* NbPdNO (space group P4/nmm), on the lattice of NbNiNO: DFT-PBEsol near-Fermi-level density of states (DOS, window half-width ≈ 0.2 eV) 0.372 states/eV per atom
* Ta₄InGa (space group C2/m, No. 12): DFT-r2SCAN (remark: doubtful: the average over energy may be far from the value at the Fermi level itself, and can even change the other way) near-Fermi-level density of states (DOS, window half-width ≈ 0.2 eV) 0.780 states/eV per atom
* Mn₂C (space group I4/mcm, No. 140): rev-vdW-DF2 near-Fermi-level density of states (DOS, window half-width ≈ 0.2 eV) 1.040 states/eV per atom, spin polarization near EF -8.25 %, maximum spin magnetic moment on a single atom 0.296 μ_B
* GeSiC₂ (space group R3m, No. 160), at 1.5 GPa: TASK near-Fermi-level density of states (DOS, window half-width ≈ 0.2 eV) 0.152 states/eV per atom
* Mo2Ag3Co3 (space group Amm2), +1.5% uniaxial strain along [010]: DFT-PBEsol near-Fermi-level density of states (DOS, window half-width ≈ 0.2 eV) 1.101 states/eV per atom, spin polarization near EF -0.06 %, maximum spin magnetic moment on a single atom 0.590 μ_B, strain energy per atom 1.680 meV/atom, σ (uniaxial, tension positive) 2.216 GPa
* V₅InC₂ (space group Immm, No. 71): DFT-HSE06 near-Fermi-level density of states (DOS, window half-width ≈ 0.2 eV) 0.332 states/eV per atom
* C15 PuNi₂: PBEsol+SOC (remark: doubtful: the run may have ended in a false, metastable or unconverged electronic or spin state) near-Fermi-level density of states (DOS, window half-width ≈ 0.2 eV) 3.105 states/eV per atom, maximum spin magnetic moment on a single atom 0.017 μ_B
* PbMoF₆ (space group Fm3̄m, No. 225): DFT-r2SCAN near-Fermi-level density of states (DOS, window half-width ≈ 0.2 eV) 1.013 states/eV per atom, spin polarization near EF 100 %, maximum spin magnetic moment on a single atom 1.747 μ_B, ΔE (vs. R3̄m phase) 11.39 meV/atom
* CrPt₄CoP (space group P4/mmm, No. 123): DFT-PBEsol (remark: doubtful) near-Fermi-level density of states (DOS, window half-width ≈ 0.2 eV) 1.127 states/eV per atom, spin polarization near EF 87.43 %, maximum spin magnetic moment on a single atom 2.567 μ_B
* W2VS5Te (space group P3m1), on the lattice of W2ZrS5Te: rVV10 near-Fermi-level density of states (DOS, window half-width ≈ 0.2 eV) 0.270 states/eV per atom, spin polarization near EF -60.10 %, G_VRH 26.49 GPa, isotropic Young's modulus in the Voigt–Reuss–Hill (VRH) scheme 63.54 GPa, C11 141.1 GPa, C12 29.95 GPa
* ZnGa6Al (space group P4/mmm), at 10 GPa: DFT-r2SCAN near-Fermi-level density of states (DOS, window half-width ≈ 0.2 eV) 0.365 states/eV per atom
* HfRh5 (space group Cmmm): DFT-PBEsol near-Fermi-level density of states (DOS, window half-width ≈ 0.2 eV) 1.124 states/eV per atom
* MnAl₆Pb₂ (space group P6̄2m, No. 189): HISS near-Fermi-level density of states (DOS, window half-width ≈ 0.2 eV) 0.308 states/eV per atom, spin polarization near EF -6.80 %, maximum spin magnetic moment on a single atom 3.333 μ_B
* WTa₂Si₂C₅ (space group R3m, No. 160), on the lattice of WTi2Si2C5: DFT-r2SCAN near-Fermi-level density of states (DOS, window half-width ≈ 0.2 eV) 0.359 states/eV per atom
* Nb₃TaTi₄ (space group P4/mmm, No. 123), on the lattice of Nb3TaMo4: DFT-PBEsol near-Fermi-level density of states (DOS, window half-width ≈ 0.2 eV) 1.807 states/eV per atom
* post-perovskite ferric oxide (space group Cmcm, No. 63), +1.2% biaxial strain in the (010) plane: DFT-r2SCAN near-Fermi-level density of states (DOS, window half-width ≈ 0.2 eV) 0.208 states/eV per atom, spin polarization near EF 65.46 %, maximum spin magnetic moment on a single atom 4.123 μ_B, strain energy per atom 2.593 meV/atom, mean in-plane stress σ∥ (positive = tensile) 4.102 GPa [experimental value: unstrained Fe2O3 (α, R-3c): ordered moment 4.9 μB (for Fe, 4.2 K)]
* MoRuIrO₆ (space group P3m1, No. 156): DFT-HSE06 near-Fermi-level density of states (DOS, window half-width ≈ 0.2 eV) 0.139 states/eV per atom, spin polarization near EF 24.23 %, maximum spin magnetic moment on a single atom 1.777 μ_B
* CaLaAu₂Pb₂ (space group P3̄m1, No. 164): DFT-r2SCAN near-Fermi-level density of states (DOS, window half-width ≈ 0.2 eV) 0.405 states/eV per atom
* In2NP (space group P4/nmm), at 2 GPa: DFT-HSE06 near-Fermi-level density of states (DOS, window half-width ≈ 0.2 eV) 0.071 states/eV per atom
* CaCrBr₆ (space group R3̄, No. 148): DFT-r2SCAN near-Fermi-level density of states (DOS, window half-width ≈ 0.2 eV) 0.623 states/eV per atom, spin polarization near EF 84.63 %, G_VRH 11.31 GPa, isotropic Young's modulus in the Voigt–Reuss–Hill (VRH) scheme 29.47 GPa, C11 40.55 GPa, C12 15.05 GPa
* Ni2CuAl (space group P2/m): DFT-PBEsol near-Fermi-level density of states (DOS, window half-width ≈ 0.2 eV) 0.696 states/eV per atom
* Ni3Co (space group P63/mmc): DFT-r2SCAN near-Fermi-level density of states (DOS, window half-width ≈ 0.2 eV) 1.270 states/eV per atom, spin polarization near EF -78.77 %, maximum spin magnetic moment on a single atom 2.075 μ_B [experimental value: Ni3Co (Fm-3m): ordered moment 1.9 μB (for Co, neutron diffraction)]
* Hf₂Nb₂WC₅ (space group R3m, No. 160), +1.6% biaxial strain in the (0001) plane: DFT-PBEsol near-Fermi-level density of states (DOS, window half-width ≈ 0.2 eV) 0.274 states/eV per atom, strain energy per atom 10.72 meV/atom, mean in-plane stress σ∥ (positive = tensile) 9.123 GPa
* Mn4FePtNi4 (space group P4mm), +1.6% biaxial strain in the (001) plane, other dimensions held: DFT-HSE06 near-Fermi-level density of states (DOS, window half-width ≈ 0.2 eV) 0.199 states/eV per atom, spin polarization near EF 20.71 %, maximum spin magnetic moment on a single atom 4.109 μ_B, strain energy per atom 5.777 meV/atom, mean in-plane stress σ∥ (positive = tensile) 4.290 GPa
* Ti5In2N3 (space group R-3m): DFT-PBEsol near-Fermi-level density of states (DOS, window half-width ≈ 0.2 eV) 0.575 states/eV per atom
* Sr2Zn3Al5 (space group P-4m2), +3% biaxial strain in the (110) plane: r2SCAN-L near-Fermi-level density of states (DOS, window half-width ≈ 0.2 eV) 0.374 states/eV per atom, strain energy per atom 11.38 meV/atom, mean in-plane stress σ∥ (positive = tensile) 3.126 GPa
* Ti₃Ru₄ (space group I4/mmm, No. 139): PBEsol+SOC near-Fermi-level density of states (DOS, window half-width ≈ 0.2 eV) 1.102 states/eV per atom
* CdSe (cadmium selenide) (space group Fm3̄m, No. 225), +1.8% shear strain between [110] and [001]: WC near-Fermi-level density of states (DOS, window half-width ≈ 0.2 eV) 0.312 states/eV per atom, Fermi velocity averaged over the Fermi surface 4.223 10⁵ m/s, strain energy per atom 0.601 meV/atom, σ_shear 0.477 GPa
* alpha-Sr2VO4 (space group I4/mmm), +1.5% biaxial strain in the (001) plane: DFT-r2SCAN near-Fermi-level density of states (DOS, window half-width ≈ 0.2 eV) 0.367 states/eV per atom, spin polarization near EF 99.27 %, maximum spin magnetic moment on a single atom 0.999 μ_B, strain energy per atom 4.271 meV/atom, mean in-plane stress σ∥ (positive = tensile) 3.317 GPa
* USeAs (space group P4/nmm): DFT-r2SCAN near-Fermi-level density of states (DOS, window half-width ≈ 0.2 eV) 0.706 states/eV per atom, spin polarization near EF 81.47 %, maximum spin magnetic moment on a single atom 2.419 μ_B [experimental value: ordered moment 1.5 μB (ZrSiS type, for U)]
* Y3Ni2Ag3 (space group P-62m), -2% biaxial strain in the (0001) plane: MS1 (remark: doubtful: the average over energy may be far from the value at the Fermi level itself, and can even change the other way) near-Fermi-level density of states (DOS, window half-width ≈ 0.2 eV) 0.674 states/eV per atom
* PdAuIn (space group I4mm): DFT (LDA) near-Fermi-level density of states (DOS, window half-width ≈ 0.2 eV) 0.373 states/eV per atom, Fermi velocity averaged over the Fermi surface 10.05 10⁵ m/s